Computed values

r2SCAN run on Sn3WP6O24 (R3, No. 146) finished: √⟨u_c²⟩ of Sn at 298 K = 0.070 Å, 298 K rms displacement ⟨u_⊥c²⟩^(1/2) of tin atoms = 0.067 Å, √⟨u_c²⟩ of W at 298 K = 0.064 Å, 298 K rms displacement ⟨u_⊥c²⟩^(1/2) of tungsten atoms = 0.061 Å, √⟨u_c²⟩ of P at 298 K = 0.077 Å, 298 K rms displacement ⟨u_⊥c²⟩^(1/2) of phosphorus atoms = 0.070 Å